DFT results

## tetragonal AgCdY₂ (#123), (001) plane strained biaxially by +1.2%
MACE-MPA-0 (machine-learned potential) results
remark: without LO-TO splitting
highest-frequency Γ mode without LO–TO splitting: 122 cm⁻¹

## AlB2-type HfB2 (P6/mmm)
r²SCAN results
remark: without LO-TO splitting
highest-frequency Γ mode without LO–TO splitting: 816 cm⁻¹